Calculations on aluminum sulfide(0001) (R-3c, rhombohedral) with r2SCAN+rVV10 yield an ionisation energy of 7.32 eV.
With r2SCAN+rVV10, we obtain for the (001) surface of CuIn2PSe2 (I-4m2) an ionisation energy of 5.06 eV.
Calculations on InAsS(001) (Pnma, orthorhombic) with DFT-LDA yield an ionisation energy of 5.44 eV.
With r2SCAN+rVV10, we obtain for ScGaTe3(010) (Cmc21, orthorhombic) an ionisation energy of 5.27 eV.